Computed values

| Formula | Space group | Functional | Formation energy per atom [eV per atom] |
|---|---|---|---|
| Hg4O4Si | No. 131 | r²SCAN+rVV10 | -1.11 |